First-principles data

[vdW-DF-C09] Nb3IrPt2 intermetallic (space group P4/mmm, no. 123) (remark: doubtful: it includes the strain energy of another functional's geometry): energy of formation = -0.64 eV per atom
[BEEF-vdW] Ti4MoWCr6 intermetallic (space group I4/mmm, no. 139): energy of formation = 0.04 eV per atom
[DFT (LDA)] ZrTi2C3 (space group I4/mmm) (remark: doubtful: it includes the strain energy of another functional's geometry): energy of formation = -0.82 eV per atom
[DFT (PBEsol)] Sr6Ca6SnSi5 (space group P-6): energy of formation = -0.47 eV per atom
[r2SCAN-L] Z phase (CrNNb) (remark: doubtful: it includes the strain energy of another functional's geometry): energy of formation = -0.84 eV per atom
[r2SCAN+SOC] lead tin telluride (Pb4SnTe5) (space group Immm, no. 71) (remark: doubtful: it includes the strain energy of another functional's geometry): energy of formation = -0.38 eV per atom
[DFT (PBEsol)] CdZnSn2Sb4 (space group Ama2): energy of formation = 0.02 eV per atom
[RPA@r2SCAN] SSe3Sn2Sr2 (space group Cm, no. 8): energy of formation = -1.43 eV per atom